Computed values

Q: What does MACE-MPA-0 (machine-learned potential) give for Ca2RuAsO6 in C2/m?
A: The modulus of rigidity (Hill average) is 41.56 GPa, the E_Hill is 114.5 GPa, the ν (Hill average) is 0.378, the isotropic aggregate V_P is 6.458 km/s, the polycrystalline shear wave velocity is 2.862 km/s and the θ_D from the mean sound velocity is 425.7 K.